Simulation summary

rutile germanium dioxide in #136, biaxial ε∥ = -1%, (001) plane / PBE / hole effective mass (harmonic mean over directions) 1.232 m_e
Ga3AlO6 in Cm / PBEsol / hole effective mass (harmonic mean over directions) 3.958 m_e
trigonal InAl3N4 in #156, at 10 GPa / PBEsol / hole effective mass (harmonic mean over directions) 0.742 m_e
monoclinic GaAlS3 in #8 / PBE (remark: doubtful) / hole effective mass (harmonic mean over directions) 1.077 m_e
trigonal CdZnS2 in #156, biaxial ε∥ = +3%, (10-10) plane / vdW-DF-C09 / hole effective mass (harmonic mean over directions) 0.443 m_e / strain energy Es 11.96 meV/atom / average in-plane stress (tensile positive) 2.864 GPa
K2YTe2F in Cmmm / PBEsol / hole effective mass (harmonic mean over directions) 0.533 m_e
monoclinic Mg5HgO6 in #10 / RPBE / hole effective mass (harmonic mean over directions) 1.164 m_e
rhombohedral Zn6SSe5 in #146 / r2SCAN / hole effective mass (harmonic mean over directions) 0.364 m_e / arithmetic mean of the Voigt and Reuss shear moduli 30.33 GPa / Hill-averaged Young's modulus 79.05 GPa / elastic stiffness constant C11 109.7 GPa / elastic stiffness constant C12 50.53 GPa
trigonal GeBi4Te7 in #164, +2.25% shear deformation between [11-20] and [1-100] / LDA / hole effective mass (harmonic mean over directions) 0.079 m_e
orthorhombic Cs2Te3 in #36 / GLLB-SC / hole effective mass (harmonic mean over directions) 1.416 m_e
rhombohedral Ge4Si3 in #160 / PBEsol / hole effective mass (harmonic mean over directions) 0.121 m_e
cubic perovskite barium titanate, biaxial ε∥ = -1.2%, (001) plane / PBE (remark: doubtful) / hole effective mass (harmonic mean over directions) 1.138 m_e
monoclinic YLuSi2O7 in #12 / WC (remark: doubtful) / hole effective mass (harmonic mean over directions) 2.774 m_e
rhombohedral Y2GaAlO6 in #146 / r²SCAN+rVV10 (remark: doubtful) / hole effective mass (harmonic mean over directions) 1.149 m_e
tetragonal MgTiO3 (magnesium titanate) in #140 / PBEsol (remark: doubtful) / hole effective mass (harmonic mean over directions) 0.624 m_e
cubic zirconia in #225, at 3 GPa / RPBE / hole effective mass (harmonic mean over directions) 0.714 m_e
monoclinic Mg2CdSn5O8 in #6 / r²SCAN+D3(BJ) (remark: doubtful: the gap is so narrow that the bands may be inverted) / hole effective mass (harmonic mean over directions) 1.599 m_e
KTaO3 in Pm-3m / optB88-vdW (remark: doubtful) / hole effective mass (harmonic mean over directions) 1.530 m_e
monoclinic GeSn3O4 in #8, at 2 GPa / r²SCAN+rVV10 / hole effective mass (harmonic mean over directions) 0.787 m_e
CuAu-ordered InGaP2 in P-4m2 / PBEsol+D3(BJ) / hole effective mass (harmonic mean over directions) 0.135 m_e
InGa3Al2N6 in Pm, +2% uniaxial strain along [010] / PBEsol (remark: doubtful) / hole effective mass (harmonic mean over directions) 0.474 m_e
orthorhombic GaSbSe3 in #62 / PBEsol+D3(BJ)-ATM / hole effective mass (harmonic mean over directions) 0.490 m_e
K6ZnTe4 in P63mc / RPBE+D3(BJ) / hole effective mass (harmonic mean over directions) 0.828 m_e
monoclinic LaYO3 (lanthanum yttrium oxide) in #11 / PBE (remark: doubtful) / hole effective mass (harmonic mean over directions) 4.286 m_e